Calculations on subsurface interstitial N under the Al/Ni-terminated NiAl(110) surface (the most weakly bound atom of an adsorbed layer of 10.0 N atoms/nm² (7 per cell), with the others left on the surface, most stable site 2.15 to 4.3 Å deep) with rev-vdW-DF2 (remark: the layer reconstructs the surface, and other reconstructions may be lower) yield a vibrational wavenumber of N in the frozen host (lowest of its three modes) of 365 1/cm, a middle of the three vibrational frequencies of N (host atoms fixed) of 564 1/cm and a largest of the three nitrogen vibration frequencies in the rigid-lattice approximation of 662 1/cm.